| Crystal | Space group | System | Method | Remark | Result | experimental value |
|---|---|---|---|---|---|---|
| SiSn | R-3m | - | DFT (PBE) | - | electronic density of states near the Fermi level (within about 0.2 eV) 0.233 states/eV per atom | - |
| CuAlNI | R3m | - | DFT (PBE) | - | electronic density of states near the Fermi level (within about 0.2 eV) 0.374 states/eV per atom; average v$_{F}$ 3.585 10⁵ m/s | - |
| Hf$_{2}$V$_{2}$WMo | C2/m | - | r2SCAN meta-GGA | - | electronic density of states near the Fermi level (within about 0.2 eV) 1.101 states/eV per atom | - |
| CeTe3 | - | sheet, -1% biaxial strain in its plane | DFT-LDA | doubtful | electronic density of states near the Fermi level (within about 0.2 eV) 1.608 states/eV per atom; spin polarisation in the vicinity of the Fermi level 79.78 % | - |
| fcc silver | - | under 6 GPa | LAK | - | electronic density of states near the Fermi level (within about 0.2 eV) 0.264 states/eV per atom; average v$_{F}$ 14.59 10⁵ m/s; polarization-averaged intraband plasma energy 9.213 eV; bulk resistivity × MFP, directional mean 8.709 10⁻¹⁶ Ω m² | Ag (Fm-3m) at ambient pressure: plasma energy = 9.17 eV (Drude fit to measured dielectric function) |
| lithium monoarsenide | P4/mmm | - | DFT (PBE) | - | electronic density of states near the Fermi level (within about 0.2 eV) 0.255 states/eV per atom; polarization-averaged intraband plasma energy 9.189 eV; in-plane Drude plasma frequency 10.80 eV; ħω_p,c 4.468 eV; bulk resistivity × MFP, directional mean 8.668 10⁻¹⁶ Ω m²; ab-plane ρ × λ 6.616 10⁻¹⁶ Ω m² | - |
| CaZn$_{2}$Ge$_{2}$ | P4/nmm | - | DFT (PBEsol) | - | electronic density of states near the Fermi level (within about 0.2 eV) 0.196 states/eV per atom | - |
| B2 ScCd | Pm-3m | - | DFT (PBE) | - | electronic density of states near the Fermi level (within about 0.2 eV) 1.061 states/eV per atom; average v$_{F}$ 3.322 10⁵ m/s | - |